Simulation summary

CsInSi7Te12 (P1)
functional: HSE
enthalpy of formation: -0.26 eV/atom